Compound; Symmetry; System; Functional; Remark; Result
CdBeSe2; Cm, no. 8; P = 1.5 GPa; DFT (PBEsol); -; average volume per atom 21.3 Å³ per atom
O1-NiO2; P-3m1, no. 164; under +4.5% shear between [11-20] and [0001]; LDA+U; "doubtful: it relaxed to a cell whose proportions differ from the given one's by over 8%; without LO-TO splitting"; highest-frequency Γ mode without LO–TO splitting 696 cm^-1
BiAuF4; I41/amd, no. 141; -; r2SCAN meta-GGA; -; harmonic average of the effective mass of holes over crystal directions 6.090 m_0
Ni6Pt2PdMn3; C2/m, no. 12; -; DFT (PBEsol); -; "mean density of states in a window of roughly ±0.4 eV centred on EF 1.071 states/eV per atom; spin polarization around the Fermi energy 16.75 %; isotropic shear modulus μ (Hill approximation) 101.4 GPa; Hill-averaged Young's modulus 261.8 GPa; highest zone-center phonon frequency of the computed cell 280.0 cm^-1; maximum site-projected spin moment 3.332 Bohr magnetons"
AlCaLa2; P4/mmm, no. 123; -; r2SCAN+SOC; -; formation energy from the elements -0.15 eV atom⁻¹
AlIn2Sc2N5; R-3m, no. 166; P = 4.5 GPa; SOGGA; -; average volume per atom 10.9 Å³ per atom
Ca4La4IrRu; I4/mmm; -0.5% biaxial strain in the (001) plane; PET-OMat-S (machine-learned potential); without LO-TO splitting; highest-frequency Γ mode without LO–TO splitting 214 cm^-1
SnTaZr; P4/nmm, no. 129; -; r2SCAN meta-GGA; -; "D_calc 10.23 g/cm³; ⟨dNN⟩ 2.889 angstrom; a-axis length 4.010 angstrom; lattice parameter c 7.888 angstrom; Ta-site bond length averaged over the 8 nearest neighbours 2.868 angstrom"
Pt2SnS6; C2/m, no. 12; -; r2SCAN+D3(BJ); -; "a-axis length 11.36 angstrom; b-axis length 3.578 angstrom; lattice parameter c 9.913 angstrom; D_calc 6.303 g/cm³; ⟨dNN⟩ 2.403 angstrom; ∠(a, c) of the conventional cell 113.6 deg"
Ag2GaAlSe4; I-42m; -; HSE06 hybrid DFT; -; electron effective mass m* 0.14 m_0
In3BP4; Pmm2, no. 25; cell parameters taken from Ga3BP4; r2SCAN meta-GGA; -; "⟨dNN⟩ 2.147 angstrom; In-site bond length averaged over the 4 nearest neighbours 2.388 angstrom"
Cu2ZrSc; P4mm, no. 99; -; MACE-MPA-0 (machine-learned potential); -; compression modulus 92 GPa
Be3HgTe4; Amm2, no. 38; -; r2SCAN meta-GGA; -; average volume per atom 25.7 Å³ per atom
PtNiNb; C2/c, no. 15; +4.5% isotropic strain within the (001) plane; r2SCAN meta-GGA; -; "longest Pt bond length in the first coordination shell 2.917 angstrom; strain component in the direction normal to (001) -3.230 %"
Ga2W; R-3m, no. 166; -; WC; -; average volume per atom 16.7 Å³ per atom
In2CuAgTe4; I-42m, no. 121; -2% isotropic strain within the (001) plane; PET-OMat-S (machine-learned potential); -; lowest ω_opt(Γ) (< 0 if imaginary) 35.65 cm^-1
Hg3SSe2; Cc; -; Stillinger-Weber (force field); -; "isotropic shear modulus μ (Hill approximation) 20.43 GPa; Hill-averaged Young's modulus 54.72 GPa; highest zone-center phonon frequency of the computed cell 336.9 cm^-1; isotropic Poisson ratio (VRH) 0.339; polycrystalline longitudinal elastic wave velocity vl 3.220 km s⁻¹; S-wave velocity of the polycrystalline material 1.589 km s⁻¹"
PdCaF6; Fm-3m, no. 225; +1% isotropic strain within the (111) plane; PET-OMat-S (machine-learned potential); -; "strain energy 0.502 meV/atom; average in-plane stress (tensile positive) 0.435 GPa"
InCd2Co4Mn; Pmmm, no. 47; -; DFT (PBEsol); -; "mean density of states in a window of roughly ±0.2 eV centred on EF 1.148 states/eV per atom; spin polarization around the Fermi energy -35.33 %; isotropic shear modulus μ (Hill approximation) 50.74 GPa; Hill-averaged Young's modulus 136.0 GPa; maximum site-projected spin moment 2.840 Bohr magnetons; isotropic Poisson ratio (VRH) 0.340"
PbSr2S3; P-3m1, no. 164; -; DFT (PBEsol); -; average volume per atom 26.4 Å³ per atom
Au4Sc; I4/m, no. 87; -; r2SCAN meta-GGA; -; "a-axis length 6.611 angstrom; lattice parameter c 4.053 angstrom; D_calc 15.62 g/cm³; ⟨dNN⟩ 2.886 angstrom; shortest Au–neighbor distance in the first coordination shell 2.882 angstrom; longest Au bond length in the first coordination shell 3.006 angstrom"
Hf5BN4; I4/m, no. 87; P = 3 GPa; HSE06 hybrid DFT; -; theoretical bandgap energy 0.00 eV
NiScAs; F-43m, no. 216; -; DFT (PBEsol); -; "C44 78.48 GPa; isotropic Poisson ratio (VRH) 0.258; polycrystalline longitudinal elastic wave velocity vl 6.079 km s⁻¹; S-wave velocity of the polycrystalline material 3.471 km s⁻¹; Debye temperature (elastic) 456.4 K"
GeSn2S6; R-3; -; r2SCAN+rVV10; -; electron effective mass m* 0.42 m_0